First-principles data

According to PBEsol ΔSCF on r²SCAN+rVV10 geometries, a surface Co atom (bonded to 7 Si, and to C of the adsorbate; 0.5 Å below the adsorbate-free surface's top heavy atom) beside intact adsorbed CH2 on clean CoSi2(111) with the surface stacking sequence Si/Co/Si (coverage 0.91 per nm²) (remark: its lab check passed, but had no case like this; its calibration, in a metal, may not carry over) has a Co 2p3/2 core-electron binding energy (CEBE) from E_F on a scale anchored to one measured line of 778.43 eV.
At the r²SCAN ΔSCF on r²SCAN+rVV10 geometries level, a surface Co atom (bonded to 9 Co, and to F of the adsorbate; 0.1 Å above the adsorbate-free surface's top heavy atom; one of 4 alike) beside reacted F2 (split into 2 × F (on Co)) on clean Co(0001) (coverage 1.19 per nm²) (remark: its lab check passed, but had no case like this; its calibration, in a metal, may not carry over; other products may be lower; about the mean of a spin-split line) shows a Co 2p3/2 core-electron binding energy (CEBE) from E_F on a scale anchored to one measured line of 778.30 eV.
According to RPBE ΔSCF on r²SCAN+rVV10 geometries, a Co atom (bonded to H, 5 C and Co) of intact adsorbed dicobalt hexacarbonyl tert-butylacetylene on Ir(111) with a quarter monolayer of O adsorbed at fcc hollows in a (2×2) pattern (coverage 0.98 per nm²) (remark: its lab check passed, but had no case like this; its calibration, in a metal, may not carry over; at best metastable, as a reacted form is lower; less sure for a transition metal in a compound) has a Co 2p3/2 core-electron binding energy (CEBE) from E_F on a scale anchored to one measured line of 780.34 eV.